single Si atom on freestanding graphene with one O-substituted nanopore (six-carbon ring removed, all 6 rim C atoms replaced), in its as-landed position; r2SCAN+rVV10; highest harmonic normal-mode frequency of the guest with all host atoms fixed: 444 cm^-1; guest harmonic frequency ω (mode 2 in descending order, sheet held rigid): 400 cm^-1; 3rd highest harmonic wavenumber of the guest with the sheet frozen: 177 cm^-1
defect-free freestanding graphene with one S atom on it, saddle-point configuration for penetration; r2SCAN+rVV10 (remark: bonds of the sheet break open; within the noise); harmonic wavenumber of the guest with the sheet held still, 3rd highest mode, negative if imaginary: -83 cm^-1
one S atom on free-standing monolayer 1H-WSe2 with one Se vacancy in the upper face, at the transition state for passing through; r2SCAN+rVV10 (remark: bonds of the sheet break open; within the noise); 3rd highest harmonic wavenumber of the guest with the sheet frozen: 87 cm^-1
one O atom on free-standing graphene with a six-carbon vacancy (one hexagon) functionalized with 6 F atoms, one per rim carbon, saddle-point configuration for penetration; r2SCAN+rVV10; highest harmonic normal-mode frequency of the guest with all host atoms fixed: 1135 cm^-1; guest harmonic frequency ω (mode 2 in descending order, sheet held rigid): 459 cm^-1; 3rd highest harmonic wavenumber of the guest with the sheet frozen: 196 cm^-1
isolated Cl atom on free-standing pristine single-layer 1H-MoS₂, in its as-landed position; r2SCAN+rVV10 (remark: within the noise); guest harmonic frequency ω (mode 2 in descending order, sheet held rigid): 54 cm^-1; 3rd highest harmonic wavenumber of the guest with the sheet frozen: 36 cm^-1
free-standing 1H-WS₂ monolayer with one top-face S monovacancy and a single N atom on the sheet, saddle-point configuration for penetration; r2SCAN+rVV10 (remark: a lower path may be missing); highest harmonic normal-mode frequency of the guest with all host atoms fixed: 812 cm^-1; guest harmonic frequency ω (mode 2 in descending order, sheet held rigid): 401 cm^-1; 3rd highest harmonic wavenumber of the guest with the sheet frozen: 101 cm^-1